crystal & space group & method & remark & enthalpy of mixing ΔH_mix with respect to pure Im-3m vanadium and Im-3m zirconium [meV/atom] \\
\hline
ZrV & Pm-3m, no. 221 & WC & doubtful: it includes the strain energy of another functional's geometry & 162.0 \\